DFT results

Task: estimate the DFT-PBEsol result for ordered Mg0.5Cd0.5S in P3m1 (remark: without LO-TO splitting).
Answer: highest phonon wavenumber at q = 0 (without LO–TO splitting) 328 cm^-1

Q: What does DFT (LDA) give for ordered W0.5Mo0.5Si2 in Cmmm ((100) in-plane biaxial strain of +1.5%)?
A: The lattice parameter along the a axis is 4.474 Å, the lattice constant b is 7.891 Å, the c-axis lattice parameter is 4.565 Å, the calculated density is 8.081 g/cm3, the mean nearest-neighbour distance is 2.586 Å and the shortest W–X distance (X in the first shell) is 2.586 Å.